Calculated properties

DD-r2SCAN gives an arsenic–gallium divacancy in CuAu-I ordered InGaAs₂ in P-4m2 (alloy with ordered site occupancies, energetically preferred defect structure taken separately for each charge) (remark: not checked against measurements) a ΔV_rel (q = -2, EF = EV) of -27.2 Å^3, an Ω_rel for q = -2 with EF at the conduction-band minimum of -59.1 Å^3, a sensitivity of the defect formation energy to biaxial tensile strain in the (001) plane, charge state -2, electron chemical potential at the VBM of 208 meV/%, a min. dE_f/dε over orientations (uniaxial stress ∥ [100], tetragonal cell, tensile ε > 0, q = -2, EF = E_VBM) of 40 meV/% and a maximum strain derivative of the defect formation energy over orientations, uniaxial tension along [100] of the tetragonal cell, charge state -2, Fermi level at the VBM of 164 meV/%.